{"formula": "bare W(110) surface", "case": "surface W atom (bonded to 10 W, and to N of the adsorbate; 0.1 Å above the adsorbate-free surface's top heavy atom) beside intact adsorbed aniline, areal coverage of 0.88 per square nanometer", "xc": "r2SCAN on r2SCAN+rVV10 geometries", "Bader effective charge of tungsten in the ground state [e]": 0.22, "final-state Bader charge of W, including the core-hole charge [e]": -0.37}